tetragonal ordered W0.5Mo0.5O3 [P4/nmm], (001) biaxial strain, ε∥ = +1%, ε⊥ = 0; SevenNet-l3i5 (machine-learned potential); strain energy: 4.235 meV atom⁻¹; avg. in-plane stress (+ = tension): 4.565 GPa